First-principles data

At the PBE+D3(BJ) level, P-site Si (site 1 of 5) in gallium aluminum phosphide Ga₄AlP₅ (space group R3m, no. 160) (with 20% silicon) shows a computed gap between filled and empty levels of 0.000 eV.
At the PW91 level, a neutral P vacancy in Al2NP (space group P3m1) (under -2% of biaxial strain in the (0001) plane (on the ordered crystal's own axes), 36-atom cell) shows a computed gap between filled and empty levels of 0.000 eV.
According to PBEsol, a neutral Al interstitial in Al₃As₂Sb (space group P3m1, no. 156) (24-site supercell) has a computed gap between filled and empty levels of 0.000 eV.
At the PBEsol level, a neutral As interstitial in gallium aluminum arsenide Ga₃AlAs₄ (space group Amm2, no. 38) (32-site supercell) shows a computed gap between filled and empty levels of 0.000 eV.
According to rVV10, a neutral P vacancy in BP (space group P63/mmc) (48-atom cell) (remark: doubtful: the moment doesn't fit the electron count, so bands are partly filled on this k-mesh) has a computed gap between filled and empty levels of 0.000 eV.
At the WC level, In₃P₂Sb (space group P3m1, no. 156) shows a computed gap between filled and empty levels of 0.000 eV.
At the LDA level, W-site Sb (next to 4 Se, 2 Te and 2 W) in W₃MoSe₄Te₄ (space group Pm, no. 6) (1/6 substitution) shows a computed gap between filled and empty levels of 0.000 eV.
According to PBE, V substituting for Ge in SnGeO4 (space group Cmmm) (1 in 4) has a computed gap between filled and empty levels of 0.727 eV.
According to HSE06+D3(BJ), N-site C in Li₄NH (space group C2/c, no. 15) (1/4 substitution) has a computed gap between filled and empty levels of 1.056 eV, a net spin moment of the cell of 1 μB and a largest spin moment on one atom of 0.457 μB.
According to RPBE, Ga-site Be (site 3 of 4) in indium gallium arsenide InGa₄As₅ (space group Cm, no. 8) (1/12 substitution) has a computed gap between filled and empty levels of 0.000 eV.
According to revPBE, Te-site Sb in ZnHgSTe (space group R3m, no. 160) (1/7 substitution) has a computed gap between filled and empty levels of 0.000 eV.
According to PBE, a neutral O vacancy (next to 1 Ga and 1 Sb) in Sr₂GaSbO₆ (space group P4/mbm, no. 127) (40-site supercell) has a computed gap between filled and empty levels of 1.615 eV.
According to AM05, the sodium iron cobalt fluoride Na₂FeCoF₆ (space group C2/m, no. 12) has a computed gap between filled and empty levels of 0.000 eV.
According to revPBE, Si₂GeSn (space group P4̄m2, no. 115) (biaxially strained by +2% in the (001) plane) has a computed gap between filled and empty levels of 0.149 eV.
At the PBEsol0 level, As substituting for S (next to 4 Cd) in MgCd2S3 (space group I-4m2) (1 in 15) shows a computed gap between filled and empty levels of 1.415 eV, a net spin moment of the cell of 1 μB and a largest spin moment on one atom of 0.267 μB.
At the PBEsol level, a neutral H interstitial in HfPtSi (space group Pnma) (24-atom cell) shows a computed gap between filled and empty levels of 0.000 eV.
At the PBEsol level, S-site As in lead sulfide PbS₂ (space group I4/mcm, no. 140) (1/16 substitution) shows a computed gap between filled and empty levels of 0.000 eV.
According to LAK, a neutral P vacancy (site 4 of 4) in indium aluminum phosphide InAl₂P₃ (space group Pmm2, no. 25) (24-site supercell) has a computed gap between filled and empty levels of 0.000 eV.
At the r²SCAN+rVV10 level, N-site O (next to 3 Al and 1 Ga) in Ga₅AlN₃P₃ (space group P3m1, no. 156) (1/9 substitution) shows a computed gap between filled and empty levels of 0.000 eV.
At the LDA level, Se-site Bi in tetradymite-type Sb₂SeTe₂ (ε_biaxial = -0.8%, strain plane (0001) in the ordered-cell basis, doping level 1/7) shows a computed gap between filled and empty levels of 0.000 eV.
According to r²SCAN+rVV10, a neutral Sb vacancy (next to 2 Ga and 2 In) in indium gallium antimonide InGaSb₂ (space group P1, no. 1) (36-site supercell) has a computed gap between filled and empty levels of 0.000 eV.
At the HSE06 level, Cd-site Ag (site 2 of 3) in magnesium zinc cadmium oxide Mg₂ZnCd₃O₆ (space group Cm, no. 8) (1/6 substitution) shows a computed gap between filled and empty levels of 0.803 eV, a net spin moment of the cell of 1 μB and a largest spin moment on one atom of 0.353 μB.
According to PBEsol0, Bi-site Ti (next to 1 Se and 5 Te) in Bi₃SbSeTe₅ (space group P1, no. 1) (1/9 substitution) has a computed gap between filled and empty levels of 1.331 eV, a net spin moment of the cell of 1 μB and a largest spin moment on one atom of 0.837 μB.
According to LDA, Te-site Br (site 1 of 2) in epsilon-GaTe (space group P6̄m2, no. 187) (1/16 substitution) has a computed gap between filled and empty levels of 0.000 eV.
At the PBEsol level, B substituting for Si (next to 1 Ge and 3 Sn) in Sn3Ge9Si4 (space group P3m1) (25% B) shows a computed gap between filled and empty levels of 0.000 eV.
At the mBJ level, a neutral Se vacancy in Pb₂SSe (space group Pmmm, no. 47) (biaxially strained by +0.75% in the (100) plane ({110} in cubic notation), cell of 32 atoms) shows a computed gap between filled and empty levels of 0.000 eV.
According to LAK, a neutral N vacancy (site 3 of 8) in SnGeSi₄N₈ (space group Pm, no. 6) (28-site supercell) has a computed gap between filled and empty levels of 0.000 eV.
According to GFN1-xTB (tight binding), SiGe₇ (space group P4̄3m, no. 215) has a computed gap between filled and empty levels of 0.183 eV.
At the PBE level, Pb substituting for Ag in AgCrSe2 (space group R3m) (under +1% of biaxial strain in the (0001) plane, 1 in 7) shows a computed gap between filled and empty levels of 0.000 eV.
According to PBE, the indium gallium nitride InGaN₂ (space group P3m1, no. 156) has a computed gap between filled and empty levels of 0.133 eV.
According to WC, a neutral O vacancy (next to 2 Ga) in strontium lanthanum gallium oxide SrLaGaO₄ (space group I4mm, no. 107) (35-site supercell) has a computed gap between filled and empty levels of 1.581 eV.
At the PBE level, HfSiS (space group P4/nmm, no. 129) (biaxially strained by -1% in the (001) plane) shows a computed gap between filled and empty levels of 0.081 eV.